Simulation summary

At the GGA-PBEsol level, interstitial tin diffusion in bixbyite scandia (path: the lowest for long-range travel, charge +4) (remark: a rival form or path lies close; not checked against measurements) shows a migration volume (positive if pressure raises the barrier) of 9.1 Å^3, a biaxial strain sensitivity of the activation energy for migration, (001) plane, tension positive, signed minimum over orientations of -191 meV/%, a rate of change of the diffusion barrier with equibiaxial tensile strain in the (001) plane, highest value over orientations of -54 meV/%, a minimum strain derivative of the migration barrier over orientations, uniaxial stress along [110] (tensile strain positive) of -104 meV/% and a maximum strain derivative of the migration barrier over orientations, uniaxial stress along [110] (tensile strain positive) of 8 meV/%.
At the r²SCAN level, diffusion of oxygen-site sulfur via oxygen vacancies in ZnO (zinc(II) oxide) (path: the lowest for long-range travel within one plane, charge +2) (remark: a rival form or path lies close; not checked against measurements) shows a migration volume (positive if pressure raises the barrier) of -4.6 Å^3, a rate of change of the diffusion barrier with equibiaxial tensile strain in the (001) plane of 81 meV/%, a minimum strain derivative of the migration barrier over orientations, uniaxial stress along [100] (tensile strain positive) of -20 meV/% and a maximum strain derivative of the migration barrier over orientations, uniaxial stress along [100] (tensile strain positive) of 89 meV/%.
At the r²SCAN level, interstitial vanadium diffusion in cubic C (carbon) (Fd-3m, No. 227) (path: the lowest for long-range travel, charge +1) (remark: this method missed its lab check) shows a migration volume (positive if pressure raises the barrier) of 0.6 Å^3, a rate of change of the diffusion barrier with equibiaxial tensile strain in the (001) plane of -32 meV/%, a minimum strain derivative of the migration barrier over orientations, uniaxial stress along [110] (tensile strain positive) of -246 meV/% and a maximum strain derivative of the migration barrier over orientations, uniaxial stress along [110] (tensile strain positive) of 215 meV/%.
According to GGA-PBEsol, interstitial platinum diffusion in zircon-type ZrSiO4 (path: the lowest for long-range travel along one line, charge 0) (remark: a rival form or path lies close; not checked against measurements) has a migration volume (positive if pressure raises the barrier) of 1.8 Å^3, a rate of change of the diffusion barrier with equibiaxial tensile strain in the (001) plane of -63 meV/%, a minimum strain derivative of the migration barrier over orientations, uniaxial stress along [100] (tensile strain positive) of -39 meV/% and a maximum strain derivative of the migration barrier over orientations, uniaxial stress along [100] (tensile strain positive) of -21 meV/%.
At the GGA-PBEsol level, Ge migration by the interstitial mechanism in BN (F-43m) (path: the lowest for long-range travel, charge +2) (remark: a rival form or path lies close; not checked against measurements) shows a migration volume (positive if pressure raises the barrier) of 0.2 Å^3, a biaxial strain sensitivity of the activation energy for migration, (001) plane, tension positive, signed minimum over orientations of -52 meV/%, a rate of change of the diffusion barrier with equibiaxial tensile strain in the (001) plane, highest value over orientations of 28 meV/%, a minimum strain derivative of the migration barrier over orientations, uniaxial stress along [110] (tensile strain positive) of -327 meV/% and a maximum strain derivative of the migration barrier over orientations, uniaxial stress along [110] (tensile strain positive) of 274 meV/%.
At the HSE level, interstitial helium diffusion in CuAu-I ordered In0.5Ga0.5As (an ordered alloy, path: the lowest for long-range travel within one plane, charge 0) (remark: a rival form or path lies close; not checked against measurements) shows a migration volume (positive if pressure raises the barrier) of 2.2 Å^3, a rate of change of the diffusion barrier with equibiaxial tensile strain in the (001) plane of -11 meV/%, a lower limit over orientations of the change in hopping barrier per unit tensile strain, uniaxially stressed along [100] of the tetragonal cell of -21 meV/% and a (∂E_m/∂ε)_max over orientations, uniaxial stress along [100] in the tetragonal setting, tension positive of 10 meV/%.
At the GGA-PBEsol level, Au migration by the vacancy mechanism in Nb (Im-3m) (path: the lowest for long-range travel, on Nb's site, paired with a vacancy of Nb) (remark: an unconfirmed saddle; this method missed its lab check) shows a migration volume (positive if pressure raises the barrier) of 0.8 Å^3.
According to GGA-PBEsol, interstitial ruthenium diffusion in anatase titania (path: the lowest for long-range travel, charge +4) (remark: a rival form or path lies close; not checked against measurements) has a migration volume (positive if pressure raises the barrier) of -0.5 Å^3.
At the GGA-PBEsol level, interstitial carbon diffusion in AlAs (aluminum arsenide) (path: the lowest for long-range travel, charge -2) (remark: a rival form or path lies close; not checked against measurements) shows a migration volume (positive if pressure raises the barrier) of 7.3 Å^3, a biaxial strain sensitivity of the activation energy for migration, (001) plane, tension positive, signed minimum over orientations of -43 meV/%, a rate of change of the diffusion barrier with equibiaxial tensile strain in the (001) plane, highest value over orientations of -25 meV/%, a minimum strain derivative of the migration barrier over orientations, uniaxial stress along [110] (tensile strain positive) of -31 meV/% and a maximum strain derivative of the migration barrier over orientations, uniaxial stress along [110] (tensile strain positive) of -4 meV/%.